Compound  Symmetry  Functional  Remark  Energy relative to the Pmn21 phase [meV per atom]
ordered Ga0.5Al0.5N  Pm, No. 6  MACE-MPA-0+D3(BJ) (machine-learned potential)  -  1.28
Cu2ZnSnS4  I-4  r2SCAN  -  -8.48
ordered ZnS0.5Se0.5  P-4m2, No. 115  PBE+D3(BJ)  -  -3.24
chalcopyrite AgGaS2  I-42d  r2SCAN  -  -108.9
ordered Mg0.5Zn0.5O  R-3m, No. 166  r2SCAN  doubtful: it includes the strain energy of another functional's geometry  -25.16
tungsten ditelluride (WTe2)  Pa-3, No. 205  LDA  doubtful: it includes the strain energy of another functional's geometry  480.4
ordered In0.5Al0.5N  P3m1, No. 156  PBE+D2  doubtful: it includes the strain energy of another functional's geometry  52.77
Ca1 F4 Mg1  Cmcm, No. 63  r2SCAN  doubtful: it includes the strain energy of another functional's geometry  -18.58